Simulation summary

compound, symmetry, case, method, result, experimental value
cubic zirconium vanadate, #205, "Y at the Zr position, 1 out of 4", DD-r²SCANH, calculated largest energy gap near the Fermi level 3.868 eV; total spin moment per cell 1 μB; max. atomic spin moment m_s 0.087 μB, "undoped ZrV2O7 (Pa-3): optical gap 2.05 eV (ceramic, 298 K, UV-vis absorption)"
Rb2FeSe2O6, #166, -, vdW-DF-cx, max. atomic spin moment m_s 3.614 μB, -